Calculated properties

Calculations on the reaction P-O + CH3OH → P-OCH3 + H-O of one molecule with one P-O bond in phosphorus-doped oxide (PSG) with 1 P per 8 Si (Si$_{32}$P$_4$O$_{74}$ cell) (a single P–O bond of 1.59 Å picked for a low-lying TS, where the attacked P has 4 O neighbours and the leaving O has 1 P and 1 Si, inclined at 136° to the bond, with the molecule nearby before it reacts) with r2SCAN+rVV10 (remark: the glass is a bond-switching model) yield a distance from the attacked P to the leaving O of 1.58 Å, a distance from the attacked P to the molecule's O of 3.36 Å, a distance from the molecule's O to the transferred H of 0.97 Å and a distance from the leaving O to the transferred H of 4.58 Å.